Computed values

aqueous GeH2(SiH3)-OH + HF2⁻ reaction (Ge–O cleavage, SiGe cluster model), 3 additional explicit water molecules, 1 M etchant, associative mechanism
functional: PBE0-D3(BJ)/SMD//B3LYP-D4
remark: this method missed its lab check; no saddle was found, so a constrained structure stands in for it
Gibbs energy of the first transition state relative to the separated reactants (Ge-F forms, 25 °C): 47.9 kJ/mol
Gibbs energy of the third transition state relative to the separated reactants (Ge-O breaks, 25 °C): 34.0 kJ/mol

NH3-induced Si–Si bond breaking in the water-solvated silicon model cluster SiH3-SiH3, direct reaction in 1 M etchant without forming an adduct, 3 extra explicit solvent waters
functional: PBE0-D3(BJ)/SMD//B3LYP-D4
remark: this method missed its lab check; no saddle was found, so a constrained structure stands in for it
Gibbs energy of the first transition state relative to the separated reactants (Si-N forms and Si-Si breaks, 25 °C): 144.9 kJ/mol